First-principles data

When C17H15NO4 (space group P1, triclinic) is calculated with r2SCAN+rVV10, the effective hole mass along a direction 19 degrees from the crystallographic b axis is 11 m_0, the hole eff. mass (24° from bc-plane normal) is 19 m_0 and the hole mass mh at 15 degrees from [1−11] is 25 m_0. We ran r2SCAN+U on AcMoP2O8 (space group P-3, trigonal) and found that its Nv at 300 K is 3.4e+20 per cm³, its VB1–VB2 splitting in the spin channel of the VBM is 0.12 eV and its depth of the opposite-spin valence-band top below the VBM is 1.60 eV. When SnPdMg (space group F-43m, cubic) is calculated with r²SCAN, the ωp is 7.60 eV, the root-mean-square Fermi velocity is 10.5 ×10⁵ m/s and the bulk resistivity × electron mean free path is 9.14 ×10⁻¹⁶ Ω m². When BiErNa2S4 (space group P2/m, monoclinic) is calculated with r²SCAN, the formation energy per atom is -1.51 eV/atom. We ran r²SCAN on CuZrSc2O (space group P4/mmm, tetragonal) and found that its ωp is 3.27 eV, its root-mean-square Fermi velocity is 3.82 ×10⁵ m/s, its bulk resistivity × electron mean free path is 18.3 ×10⁻¹⁶ Ω m², its ħω_p,min is 2.67 eV, its maximum plasma energy ħω_p is 4.22 eV and its product of bulk resistivity and mean free path (ρ0λ) along the optimal axis is 11.8 ×10⁻¹⁶ Ω m². When Tl2CaC2O6 (space group R-3m, rhombohedral) is calculated with r2SCAN+SOC, the valence-band spin-splitting energy is 0.00 meV, the α (VB spin splitting) is 0.00 eV Å, the energy separation of the spin-split conduction bands is 0.00 meV and the spin-splitting parameter α of the conduction band is 0.00 eV Å. We ran r2SCAN+rVV10 on Mg2CaBr6 (space group C2/m, monoclinic) and found that its computed Eg is 4.87 eV. We ran r2SCAN+SOC on Ca3P3N7 (space group P2/c) and found that its valence-band spin-splitting energy is 0.00 meV, its α (VB spin splitting) is 0.00 eV Å, its energy separation of the spin-split conduction bands is 0.00 meV and its spin-splitting parameter α of the conduction band is 0.00 eV Å. We ran r²SCAN on Sc6Pd2In (space group Immm) and found that its ρλ along the worst axis is 47.0 ×10⁻¹⁶ Ω m². We ran r2SCAN+rVV10 on RbCsGeSe2S (space group C2/m, monoclinic) and found that its zz component of the S electric-field-gradient tensor in its principal axis system is 16.5 ×10²¹ V/m², its S quadrupolar asymmetry parameter ηQ is 0.15, its S NQCC (absolute value) is 27.8 MHz and its highest nuclear quadrupole resonance frequency of sulfur is 13.9 MHz. When ZrAcSbO6 (space group P-31c, trigonal) is calculated with r²SCAN, the mean atoms-in-molecules (AIM) charge on Ac is 2.42 e, the mean atoms-in-molecules (AIM) charge on Zr is 2.67 e, the mean atoms-in-molecules (AIM) charge on Sb is 3.06 e and the mean atoms-in-molecules (AIM) charge on O is -1.36 e. We ran r²SCAN on Au3Ag2Ge (space group Cmmm, orthorhombic) and found that its ρλ along the worst axis is 14.1 ×10⁻¹⁶ Ω m². We ran r²SCAN on Rh9Ir2Cu (space group P4/mmm) and found that its total DOS at the Fermi energy calculated with SOC is 1.14 per eV per atom and its cohesive energy per atom with spin-orbit coupling (SOC) is 5.32 eV/atom. When Mo2NbTi2 (space group R-3m, rhombohedral) is calculated with r²SCAN, the magnetic moment at the Ti site is 0.13 μ_B. We ran r²SCAN on Zn4Ag2Sr (space group I4/mmm, tetragonal) and found that its shortest Zn–Zn distance is 2.54 Å, its shortest Ag–Ag distance is 2.72 Å and its nearest-neighbour bond length d(Sr–Zn) is 3.05 Å. We ran r²SCAN on MgLaN3 (space group P-1, triclinic) and found that its volume-normalised absorption cross-section of a small spherical particle in water over 400–700 nm is 12 μm²/μm³ and its volume-normalised absorption cross-section of a small spherical particle in water over 700–1350 nm is 19 μm²/μm³.